C2H6Hg [P21/c]
functional: DFT (LDA)
remark: doubtful
harmonic average of the effective mass of holes over crystal directions: 2.093 m₀

Mg4ZnSeTe4 [Cm], +0.75% biaxial strain in the (001) plane
functional: PBEsol+D4
remark: doubtful
harmonic average of the effective mass of holes over crystal directions: 0.402 m₀

ferroelectric thiourea (CH4N2S)
functional: rVV10
remark: doubtful
harmonic average of the effective mass of holes over crystal directions: 1.436 m₀

LaTaN2O [P3221]
functional: DFT-PBEsol
harmonic average of the effective mass of holes over crystal directions: 1.120 m₀
Hill-averaged shear modulus GH: 109.9 GPa
isotropic Young's modulus in the Voigt–Reuss–Hill (VRH) scheme: 282.4 GPa
median of the optical transition energies: 4.625 eV
total-energy difference E − E_Fmmm: -20.97 meV atom⁻¹

C16H30Si2 [P-1], at 1 GPa
functional: r²SCAN+D4
harmonic average of the effective mass of holes over crystal directions: 2.637 m₀

Zn8SSe7 [P3m1]
functional: DFT-PBEsol
harmonic average of the effective mass of holes over crystal directions: 0.289 m₀

K5BiO5 [C2/m]
functional: AM05
remark: doubtful
harmonic average of the effective mass of holes over crystal directions: 6.189 m₀

Na2SeS [P63mc], (10-10) in-plane biaxial strain of +1.6%
functional: vdW-DF2
harmonic average of the effective mass of holes over crystal directions: 0.756 m₀

C6H11NO2 [P-1]
functional: HSE06+D3(BJ)
remark: doubtful
harmonic average of the effective mass of holes over crystal directions: 3.605 m₀

GeBi4Se7 [P-3m1]
functional: TASK
harmonic average of the effective mass of holes over crystal directions: 0.283 m₀

Ag2GeS3 [Cc], (001) in-plane biaxial strain of +3%
functional: rMGGAC
harmonic average of the effective mass of holes over crystal directions: 0.962 m₀

C8H6N2S6 [P21/c], at 0.5 GPa
functional: r²SCAN+D3(BJ)
harmonic average of the effective mass of holes over crystal directions: 1.012 m₀

Hf4ZrSe10, freestanding sheet, +3% in-plane biaxial strain
functional: optPBE-vdW
harmonic average of the effective mass of holes over crystal directions: 0.199 m₀

silver zinc tin sulfide [P-42c]
functional: WC
harmonic average of the effective mass of holes over crystal directions: 0.230 m₀

C10H8As3O6V [C2]
functional: rev-vdW-DF2
remark: doubtful
harmonic average of the effective mass of holes over crystal directions: 3.933 m₀

CsNaZnS2 [C2/c]
functional: DFT-PBEsol
harmonic average of the effective mass of holes over crystal directions: 0.784 m₀

In3Al3P2As4 [P3m1], under biaxial strain of +1.5% in the (0001) plane, other dimensions fixed
functional: DFT-PBEsol
harmonic average of the effective mass of holes over crystal directions: 0.121 m₀
total energy per atom referenced to zero strain: 5.288 meV atom⁻¹
mean in-plane stress σ∥ (positive = tensile): 2.253 GPa

calcium molybdate [I41/a], at 16 GPa
functional: DFT-HSE06
remark: doubtful
harmonic average of the effective mass of holes over crystal directions: 1.911 m₀

YAgO2 [R-3m]
functional: DFT (LDA)
remark: doubtful
harmonic average of the effective mass of holes over crystal directions: 0.779 m₀

ilmenite-type ZnSnO3 [R-3], -3% uniaxial strain along [0001], other dimensions held
functional: PBEsol+D3
harmonic average of the effective mass of holes over crystal directions: 2.326 m₀
total energy per atom referenced to zero strain: 6.633 meV atom⁻¹
uniaxial tensile stress (negative in compression): -6.791 GPa

lead tetroxide [Pbam], at 9 GPa
functional: DFT-r2SCAN
harmonic average of the effective mass of holes over crystal directions: 0.303 m₀

methane [I-43m], at 0.5 GPa
functional: r²SCAN+D3(BJ)
remark: doubtful: two programs disagree under rVV10
harmonic average of the effective mass of holes over crystal directions: 1.791 m₀

Sr2HfZrF12 [C222], with the lattice vectors of Ba2HfZrF12
functional: DFT-PBEsol
remark: doubtful
harmonic average of the effective mass of holes over crystal directions: 3.046 m₀

zinc-blende SiGe, under uniaxial strain of +2% in the [001] direction
functional: rSCAN
harmonic average of the effective mass of holes over crystal directions: 0.152 m₀
total energy per atom referenced to zero strain: 3.248 meV atom⁻¹
uniaxial tensile stress (negative in compression): 2.485 GPa